r2SCAN meta-GGA predicts that Cl replacing Se (Cl<sub>Se</sub>) in GaZn<sub>2</sub>AgSe<sub>4</sub> in I-42m (substituted fraction x = 1/16) has a unit cell dimension a of 5.809 Å, a lattice constant c of 11.40 Å, a doped-site bond distance d<sub>avg</sub>, averaged over the 4 nearest neighbours of 2.659 Å and a volume change per atom of 1.183 %.
DFT (PBEsol) gives LaBiO3 in R-3 an E<sub>f</sub> of -2.38 eV atom⁻¹.
HSEsol gives the (001) surface of YbNiGa in Pnma (7.3 Å film) a work function Φ of 2.57 eV.
SevenNet-0+D3(BJ) (machine-learned potential) gives Rb2KNb3O9 in P3m1 an isotropic shear modulus μ (Hill approximation) of 27.22 GPa, an isotropic Young's modulus in the Voigt–Reuss–Hill (VRH) scheme of 75.62 GPa, a Γ-point frequency of the computational cell's topmost phonon branch of 852.1 cm-1, an alloy formation enthalpy from the R3m parent compounds KNbO<sub>3</sub> and RbNbO<sub>3</sub> of 0.682 meV/atom, a Poisson's ratio (Voigt–Reuss–Hill average) of 0.389 and an aggregate compressional wave velocity V<sub>P</sub> of 5.411 km/s.
HSE03 predicts that Ge substituting for In in rock-salt InAs in Fm-3m (1 in 16) has a near-Fermi-level density of states (DOS, window half-width ≈ 0.4 eV) of 0.504 states/eV per atom.
HSE06 hybrid DFT predicts that Ag replacing Ni (Ag<sub>Ni</sub>) (8-fold site) in Ni<sub>3</sub>Sb<sub>2</sub>As<sub>2</sub> in P2<sub>1</sub>/c (substituted fraction x = 1/12) (remark: doubtful: it includes the strain energy of another functional's geometry) has an energy of substitution of 1.90 eV.
HSE06 hybrid DFT predicts that the (001) surface of ScGaO3 in C2/c (10.6 Å film) has a calculated smallest valence-to-conduction band gap at the same k-point of 4.838 eV.
r2SCAN meta-GGA gives the RhMo<sub>2</sub>V<sub>3</sub> (101) surface in P4/mmm (11.5 Å slab) a surface energy of 2.94 J/m^2.
HSE06 hybrid DFT gives S substituting for N in LaRh2B2N in I4/mmm (1 in 5) an energy of substitution of 0.86 eV.
HSE06 hybrid DFT predicts that the half-Heusler lithium zinc arsenide (110) surface (4.2 Å slab) has an EA of 2.45 eV.
r2SCAN meta-GGA gives EuLi<sub>2</sub>GeS<sub>4</sub> in I-42m a largest on-site spin moment of 6.911 μB.
r2SCAN meta-GGA gives a (101) slab of Zn<sub>3</sub>Au<sub>2</sub>Ni (~9 Å thick, indexed on the ordered crystal's axes, outermost Au replaced by Pd) (remark: doubtful) a near-Fermi-level density of states (DOS, window half-width ≈ 0.2 eV) of 0.354 states/eV per atom.
DFT (PBEsol) gives a neutral Te monovacancy (V<sub>Te</sub>) (next to 3 Zn) in a sheet of ZnSnTe<sub>2</sub> (36-atom simulation cell, with respect to the elemental phases) a defect formation enthalpy ΔH<sub>f</sub> of 2.36 eV.
GW (G0W0@r²SCAN) predicts that a neutral Al antisite on the P site (Al<sub>P</sub>) in Al<sub>3</sub>Ga<sub>2</sub>PAs<sub>4</sub> in R3m (supercell of 70 atoms) has a calculated maximum gap around the Fermi energy of 1.121 eV.
SOGGA predicts that Ru2AlP in Cmcm has a calculated band gap of 0.00 eV.
DFT (PBEsol) predicts that Ir8Te5S7 in P1 has an alloy formation enthalpy from the Pbcn parent compounds Ir<sub>2</sub>S<sub>3</sub> and Ir<sub>2</sub>Te<sub>3</sub> of 200.4 meV/atom.